LDA (VWN) predicts that V₂CAsP in P2/m, monoclinic (remark: doubtful: it includes the strain energy of another functional's geometry) has an energy of mixing from V2CAs2 and V2CP2 in the R-3m structure of 35.26 meV/atom.